{"formula": "NbSn₂Te₂S₂Se₂", "sg": "Cm", "xc": "MACE-MPA-0 (machine-learned potential)", "remark": "doubtful: it includes the strain energy of another functional's geometry", "mixing enthalpy with respect to C2/m NbSn₂S₄Se₂ and C2/m NbSn₂Te₄Se₂ [meV per atom]": -5.869}